First-principles data

Task: estimate the r2SCAN+rVV10 result for a single tantalum adatom on aluminum (111) subjected to 3% in-plane biaxial compression (remark: this method missed its lab check on metal adatoms; the adatom is metastable, as it's lower once it enters or rearranges the surface).
Answer: adsorption energy relative to the free atom (negative = bound) -4.755 eV

Q: What does RPBE give for a single Cr adatom on Cu(110) (remark: the same calculation in r2SCAN+rVV10 missed its lab check on metal adatoms)?
A: The adsorption energy relative to the free atom (negative = bound) is -2.268 eV.